Simulation summary

r2SCAN+rVV10 predicts that the reaction Ge-O + HF → Ge-F + H-O of one molecule with one Ge-O bond in a-GeO2 (at one 1.76 Å bond picked as typical, with the attacked Ge bonded to O at 1.74, O at 1.76, O at 1.76 and O at 1.77 Å, and the leaving O to 2 Ge at an angle of 126° to the bond, in the product) (remark: a learned potential made the glass; the attacked bond doesn't fully break) has a Ge···O separation of the attacked centre and the leaving atom of 2.02 Å, a Ge–F distance (attacked atom to the molecule's F) of 1.80 Å, a F(molecule)–H(transferred) distance of 2.11 Å and a separation between the departing oxygen and the hydrogen being transferred of 1.01 Å.